With DFT (PBEsol), we obtain for Mg2ZrTi (P4mm) (remark: without LO-TO splitting) a top zone-centre optical mode of 245 cm⁻¹. Calculations on a neutral In vacancy (site 2 of 2) in ScInO3 (R3) (40-atom cell) with DD-r2SCANH yield a calculated E_gap (HOMO-LUMO) of 3.386 eV, a total magnetization of the cell of 3 μB and a maximum spin magnetic moment on a single atom of 0.861 μB. Calculations on FrKI2(10-10) surface (R-3m) (film thickness 9.0 Å) with HSE06 hybrid DFT yield an electron affinity χ of 2.27 eV. Calculations on Mg6Se4TeS (Cm) with r2SCAN meta-GGA yield a K_0 of 49 GPa. With r2SCAN+SOC, we obtain for neutral V_Ag (site 2 of 3) in Ag5Al3 (C2/m) (24 atoms/cell) a N(E) within ~0.4 eV of E_F of 0.249 states/eV per atom. With HSE06 hybrid DFT, we obtain for HfSn2GeO8(010) surface (Immm) (film thickness 10.0 Å) a valence band maximum below the vacuum level of 7.92 eV. Calculations on InGa3P3Sb (P3m1) with r2SCAN meta-GGA yield an a-axis length of 4.045 Å, a length of lattice vector c of 13.37 Å, a density ρ of 4.722 g/cm3, a mean nearest-neighbor separation of 2.428 Å and a min. internuclear distance of 2.346 Å. With r2SCAN meta-GGA, we obtain for O_N in Hf3Zr2C4N (R-3m) (1/4 substitution) a N(E) within ~0.4 eV of E_F of 0.185 states/eV per atom.